First-principles data

BiAlRuO6 in P42nm by r2SCAN meta-GGA → modulus of the Ru atomic spin moment with SO coupling 1.14 μB
KCa2CeBr8 in P2/m by r2SCAN+U → energy separation to the next valence band of the same spin 0.92 eV, separation of the valence-band edges of the two spin channels 0.92 eV
Rb<sub>2</sub>ReBr<sub>5</sub>Cl in I4mm, No. 107 by r2SCAN+rVV10 → nearest-neighbour bond length d(Re–Cl) 2.37 Å, nearest-neighbour bond length d(Re–Br) 2.51 Å, nearest-neighbour bond length d(Rb–Br) 3.65 Å
TaCoIr in P63/mmc by r2SCAN meta-GGA → average Bader volume per Ta atom 12.1 Å3, average Bader volume per Co atom 11.5 Å3, average Bader volume per Ir atom 18.1 Å3